[r2SCAN] MoP (molybdenum phosphide) (space group P6̄m2, No. 187), interstitial tantalum (Taᵢ) diffusion: QTAIM charge of Ta in the ground-state configuration = 1.40 e, Ta magnetic moment in the lowest-energy configuration = 0 μ_B, defect relaxation volume in the ground state = 28.1 Å^3, shortest Ta-P distance in the lowest-energy state = 2.48 Å, shortest Ta-Mo distance in the lowest-energy state = 3.22 Å
[r2SCAN on r2SCAN+rVV10 geometries] clean Ta(110) surface, surface Ta atom (bonded to 10 Ta, and to N of the adsorbate; 0.1 Å above the adsorbate-free surface's top heavy atom) beside intact adsorbed aniline, at a coverage of 0.81/nm²: ground-state q_Bader(Ta) = 0.14 e, Q_Bader of Ta (final state, incl. core-hole charge) = -0.56 e
[r2SCAN] Mo₃Si (trimolybdenum silicide) (space group Pm3̄n, No. 223), Ta(Si): partial charge on tantalum from Bader analysis = 0.61 e, local magnetic moment on Ta = 0 μ_B, relaxation volume ΔV_rel = 8.2 Å^3, shortest tantalum-molybdenum distance = 2.78 Å
[r2SCAN on r2SCAN+rVV10 geometries] bare cubic TaN(100), distorted, surface Ta atom (bonded to 5 N, and to O of the adsorbate; 0.5 Å below the adsorbate-free surface's top heavy atom) beside reacted SOCl2 (split into OS (on Ta) and 2 × Cl (on Ta)), coverage 0.65 per nm² (remark: the thin slab distorts; the surface is metastable, as it has a lower form; other products may be lower): ground-state q_Bader(Ta) = 2.14 e, Q_Bader of Ta (final state, incl. core-hole charge) = 1.67 e